## beta-gallia, Fe_{Ga}-Hᵢ associate, on the Ga site with 6 O neighbours at a mean 2.00 Å, net spin 5 μB at charge +1 and 4 μB at charge 0, in a metastable form at charge +1
HSE results
remark: such values missed their lab check
relaxation energy (charge +1, from the geometry of charge 0): 1.00 eV
Huang Rhys factor (charge +1, from the geometry of charge 0): 20
effective phonon energy (charge +1, along the +1/0 configuration coordinate): 44 meV
relaxation energy (charge 0, from the geometry of charge +1): 0.98 eV
Huang Rhys factor (charge 0, from the geometry of charge +1): 20
effective phonon energy (charge 0, along the +1/0 configuration coordinate): 41 meV